Formula, Space group, Case, Method, Bader charge on F for defect charge state q = +1 [e], Bader charge on F for defect charge state q = -1 [e]
ordered Mg0.5Zn0.5Se, P-4m2, "F interstitial defect (F_i), ordered phase of the alloy", r²SCAN+rVV10, -0.92, -0.94